{"compound": "V2SiO5", "space_group": "Fddd", "method": "r2SCAN+U", "mean Bader charge (V) [e]": 1.99, "mean Bader charge (Si) [e]": 3.33, "mean Bader charge (O) [e]": -1.46}
{"compound": "La2Rh2Al", "space_group": "Immm, No. 71", "method": "r²SCAN", "bulk modulus [GPa]": 90}
{"compound": "Ag2CdSiSe2S2", "space_group": "C2", "method": "r²SCAN", "electrons per atom (filled shells, Ag 4d)": 9.9, "band centre from the valence band top (filled shells, Ag 4d) [eV]": -3.22, "electrons per atom (filled shells, Cd 4d)": 10, "band centre from the valence band top (filled shells, Cd 4d) [eV]": -8.56, "electrons per atom (filled shells, Si 3p)": 2.2, "electrons per atom (filled shells, Se 4p)": 4.8}
{"compound": "Sc8MgHf2", "space_group": "C2/m, No. 12", "method": "r²SCAN", "states at Fermi level with spin-orbit coupling [per eV per atom]": 1.04, "cohesive energy with spin-orbit coupling [eV/atom]": 4.11}
{"compound": "Ba2GdTaO6", "space_group": "C2/m, No. 12", "method": "r2SCAN shifted to the HSE06 gap", "refractive index at long wavelengths": 2.02, "electronic permittivity": 4.06, "refractive index at 589 nm": 2.05, "birefringence at long wavelengths": 0.011, "birefringence at 589 nm": 0.012, "Abbe number": 37}
{"compound": "MnPd2Pt", "space_group": "P4/mmm, No. 123", "method": "r²SCAN", "net moment [μB/atom]": 0.00}
{"compound": "La2SiO5", "space_group": "P21/c", "method": "HSE06", "calculated band gap [eV]": 6.08, "experimental value": "optical gap = 4.94 eV (undoped, indirect-allowed Tauc plot, diffuse reflectance)"}
{"compound": "C17H16Br2N2", "space_group": "P21", "method": "r2SCAN+rVV10", "electron mass (at 8° from the normal to the bc plane) [m_e]": 1.6, "electron mass (along b) [m_e]": 3.9, "electron mass (at 8° from c) [m_e]": 6.0}
{"compound": "Li2HgZnF8", "space_group": "C2/m, No. 12", "method": "r²SCAN", "volume [Å³/atom]": 11.7}
{"compound": "Na2SrCaF8", "space_group": "Imm2, No. 44", "method": "r²SCAN", "net moment [μB/atom]": 0.00}
{"compound": "CsEuW2O8", "space_group": "C2/c, No. 15", "method": "r²SCAN", "nearest neighbours (W–O) [Å]": 1.77, "nearest neighbours (Eu–O) [Å]": 2.36, "nearest neighbours (Cs–O) [Å]": 2.96}
{"compound": "TlMnSnBr6", "space_group": "P312", "method": "r2SCAN+U+rVV10", "electron density of states mass [m_e]": 8.0, "effective density of conduction states at 300 K [per cm³]": 5.7e+20, "distance to the next conduction band of its spin [eV]": 2.78, "hole mass [m_e]": 9.9, "hole density of states mass [m_e]": 10, "effective density of valence states at 300 K [per cm³]": 8.2e+20}
{"compound": "NaZr2(AsO4)3", "space_group": "R-3c", "method": "r²SCAN", "hole mass (in the ab plane) [m_e]": 1.8, "hole mass (along c) [m_e]": 7.0}
{"compound": "ZrAg3", "space_group": "Pmmn, No. 59", "method": "r²SCAN", "bulk modulus [GPa]": 120}
{"compound": "BaSrAuZn", "space_group": "F-43m, No. 216", "method": "r²SCAN", "states at Fermi level with spin-orbit coupling [per eV per atom]": 0.87}
{"compound": "CaLa2In3Te6", "space_group": "C2/m, No. 12", "method": "r2SCAN+rVV10", "electrons per atom (filled shells, Te 5s)": 1.7, "band centre from the Fermi level (filled shells, Te 5s) [eV]": -10.71, "electrons per atom (filled shells, Te 5p)": 4.6, "band centre from the Fermi level (filled shells, Te 5p) [eV]": -2.24}